Simulation summary

formula & system & theory & remark & transition-state energy referenced to the reactants at infinite separation [eV] \\
\hline
methylated amorphous SiO$_{2}$ as a model for SiOCH, with 2.8 Si–CH$_{3}$ nm⁻² and 1.4 OH nm⁻² & reaction O-H* + Ge2H6 → O-GeH2(GeH3)* + H2, 1.45 nm² cell & ωB97M-V//r2SCAN+rVV10 with a CCSD(T) cluster correction & r2SCAN+rVV10 missed its lab check on barriers; one patch of a glass that a learned potential made; the slab may have a lower form & 1.79 \\